Simulation summary

InGaZnO4 quenched into the amorphous state at 270 K ps⁻¹, Ga atom (with a share of the trapped electrons; neighbours O at 1.84, 1.88 and 1.97 Å; nearest metal Zn at 2.52 Å; 1.47 Å from the defect) at an O vacancy (charge 0; the missing O was bonded to 1 Ga and 2 Zn; nearest metals Ga at 1.5 Å, Zn at 1.7 Å, Zn at 1.9 Å, Ga at 2.7 Å and Ga at 2.7 Å) / r2SCAN (remark: not checked against measurements; a learned potential made the glass; includes a lasting rearrangement of the glass; with the core hole its sign may differ) / Ga 1s BE shift (initial state only) vs. mean Ga BE of the defect-free film: 0.29 eV / change in the atom's initial-state Ga 1s binding energy on introducing the defect: 0.52 eV